crystal	symmetry	case	method	exfoliation energy in HSE06 without a dispersion term [meV/Å²]
β-indium monoselenide	P6₃/mmc	scheme: MBD-FI, parts: layers	the tool for HSE06 with many-body dispersion	-1.6
trigonal Ge₂As₂Se₅	P-3m1	scheme: MBD-FI, parts: layers	the tool for HSE06 with many-body dispersion	-5.0